## ordered AlSb0.5As0.5 (P-4m2, no. 115)
PBE+D3(BJ) results
elastic Debye temperature θ_D: 323.6 K

## WTaSSe3 (Pm, no. 6), As_Se (site 5 of 6), 16.7% As-doped
PBE+D3(BJ) results
density of states within about 0.4 eV of the Fermi energy: 0.391 states/eV per atom

## Al4CuTi (Amm2, no. 38), (010) slab, 3.9 Å thick film
DFT (PBE) results
average distance from each atom to its closest neighbor: 2.595 angstrom
extent of the slab's atomic coordinates along the surface normal: 2.765 angstrom
minimum interatomic distance: 2.545 angstrom

## aluminum antimonide (AlSb) (I-4m2, no. 119), neutral Sb_Al, +1.6% biaxial (001) strain, 54-atom supercell, Al-rich conditions
DFT (PBEsol) results
remark: doubtful
ΔE_f: 1.75 eV

## indium antimonide-I, (110) slab, 9.2 Å thick film
PET-OMAD-S (machine-learned potential) results
specific surface energy: 0.42 J m⁻²

## zinc-blende Si0.5Ge0.5 (F-43m, no. 216)
HSE06 hybrid DFT results
calculated E_g: 1.12 eV
observed: Si0.5Ge0.5 (alloy, amorphous): optical gap = 1.43 eV (film, hydrogenated a-Si,Ge:H, about 50 at.% Ge, magnetron sputtered, Tauc plot)

## IrGe, (001)-oriented film, approximately 9 Å thick, with Ga on the outermost Ge sites
DFT (PBEsol) results
average distance from each atom to its closest neighbor: 2.453 angstrom
z_max − z_min of the atomic positions: 7.904 angstrom
first-neighbor distance from a substitutional site to the film's host atoms: 2.446 angstrom

## AlSc2N3 (Immm, no. 71), neutral Al_Sc, 30 atoms per supercell
DFT (PBE) results
avg. 1NN radial relaxation around the defect (+ outward, − inward): -0.075 angstrom
maximum host-atom displacement: 0.085 angstrom